Simulation summary

Compound	Case	Theory	Remark	Bond dissociation energy at 0 K [eV]
gas-phase dissociation SiF3(OSiMe3) → SiF3 + OSiMe3	-	r²SCAN-D4//ωB97X-D3(BJ)	not checked against measurements	5.96
the gas-phase dissociation HfI(NMe2) → Hf(NMe2) + I	-	ωB97M-V//ωB97X-D3(BJ)	not checked against measurements; includes a large, rough spin-orbit shift	3.58
gas-phase dissociation Ga(OMe)2 → Ga(OMe) + OCH3	-	B2GP-PLYP-D3(BJ)//ωB97X-D3(BJ)	not checked against measurements	1.57
gas-phase dissociation HfCl2(NMe2) → HfCl(NMe2) + Cl	-	CCSD(T)//ωB97X-D3(BJ)	not checked against measurements; the spin-orbit correction may lower a closed shell slightly too much	5.08
I atom loss from gaseous MoI5 to form MoI4	-	B2GP-PLYP-D3(BJ)//ωB97X-D3(BJ)	not checked against measurements	1.15
the gas-phase dissociation AsO2F → AsO2 + F	-	B2GP-PLYP-D3(BJ)//ωB97X-D3(BJ)	not checked against measurements	3.79
gas-phase dissociation n-C3F7I → CF3CF2CFI + F	parent molecule: heptafluoro-1-iodopropane	r²SCAN-D4//ωB97X-D3(BJ)	not checked against measurements	4.68
the gas-phase dissociation AlMe3(thf) → AlMe2(thf) + CH3	thf: tetrahydrofuran	B2GP-PLYP-D3(BJ)//ωB97X-D3(BJ)	not checked against measurements	3.62
gas-phase dissociation BBr3(OMe2) → BBr3 + Me2O	-	CCSD(T)//ωB97X-D3(BJ)	not checked against measurements	0.63
the gas-phase dissociation InH(NH3) → InH + NH3	-	r²SCAN-D4//ωB97X-D3(BJ)	not checked against measurements	0.42
gas-phase dissociation Hf(OiPr)2 → Hf(OiPr) + OiPr	-	PBE0-D3(BJ)//ωB97X-D3(BJ)	not checked against measurements	5.07
gas-phase dissociation Ti(NH2)3(NMe2) → Ti(NH2)3 + NMe2	-	r²SCAN-D4//ωB97X-D3(BJ)	not checked against measurements	3.19
Br atom loss from gaseous AlBr3(C2H4) to form AlBr2(C2H4)	-	r²SCAN-D4//ωB97X-D3(BJ)	not checked against measurements	3.54
gas-phase dissociation Ga(CH2Ph)Cl2 → Ga(CH2Ph)Cl + Cl	-	r²SCAN-D4//ωB97X-D3(BJ)	not checked against measurements	4.22
gas-phase dissociation Ta(allyl)Cl4 → Ta(allyl)Cl3 + Cl	-	B2GP-PLYP-D3(BJ)//ωB97X-D3(BJ)	not checked against measurements	3.43
Br atom loss from gaseous CCl2Br2 to form CCl2Br	-	PBE0-D3(BJ)//ωB97X-D3(BJ)	not checked against measurements	2.14
H atom loss from gas-phase (CF3)2C=CH2 to form (CF3)2CCH	parent molecule: hexafluoroisobutene	CCSD(T)//ωB97X-D3(BJ)	not checked against measurements	4.86
the gas-phase dissociation Si(NCO)3 → Si(NCO)2 + NCO	-	CCSD(T)//ωB97X-D3(BJ)	not checked against measurements	3.24
H atom loss from gaseous HfHF2 to form HfF2	-	CCSD(T)//ωB97X-D3(BJ)	not checked against measurements; the spin-orbit correction may lower a closed shell slightly too much	2.80
gas-phase dissociation Zr(NH2)2(NMe2) → Zr(NH2)(NMe2) + NH2	-	CCSD(T)//ωB97X-D3(BJ)	not checked against measurements; a ground state's spin is unsure	4.51
gas-phase dissociation 1-C6H12 → nPr + allyl	parent molecule: 1-hexene, allyl: allyl radical	CCSD(T)//ωB97X-D3(BJ)	not checked against measurements	3.17
the gas-phase dissociation Sb(OMe)2 → Sb(OMe) + OCH3	-	ωB97M-V//ωB97X-D3(BJ)	not checked against measurements	2.83
the gas-phase dissociation TaF5(CO) → TaF4(CO) + F	-	PBE0-D3(BJ)//ωB97X-D3(BJ)	not checked against measurements	5.66
gas-phase dissociation SbMe2(NHMe) → SbMe(NHMe) + CH3	-	B2GP-PLYP-D3(BJ)//ωB97X-D3(BJ)	not checked against measurements	2.38
Br atom loss from gaseous IrOBr4 to form IrOBr3	-	ωB97M-V//ωB97X-D3(BJ)	not checked against measurements	0.75
gas-phase dissociation BMe(OEt) → BMe + OEt	-	r²SCAN-D4//ωB97X-D3(BJ)	not checked against measurements; a structure keeps a stray imaginary mode	4.85
gas-phase dissociation Ta(OMe)4 → Ta(OMe)3 + OCH3	-	B2GP-PLYP-D3(BJ)//ωB97X-D3(BJ)	not checked against measurements	3.83
Cl atom loss from gaseous YCl3(PH3) to form YCl2(PH3)	-	PBE0-D3(BJ)//ωB97X-D3(BJ)	not checked against measurements	5.58
gas-phase dissociation nBuSH → CH3CH2CH2CHSH + H	parent molecule: 1-butanethiol	ωB97M-V//ωB97X-D3(BJ)	not checked against measurements	3.96
gas-phase dissociation SnMe3F → SnMe3 + F	-	PBE0-D3(BJ)//ωB97X-D3(BJ)	not checked against measurements	5.18
Cl atom loss from gaseous SbOCl2 to form SbOCl	-	r²SCAN-D4//ωB97X-D3(BJ)	not checked against measurements	1.89
the gas-phase dissociation Ta(NtBu)(NH2)3 → Ta(NH2)3 + NtBu	-	B2GP-PLYP-D3(BJ)//ωB97X-D3(BJ)	not checked against measurements	6.41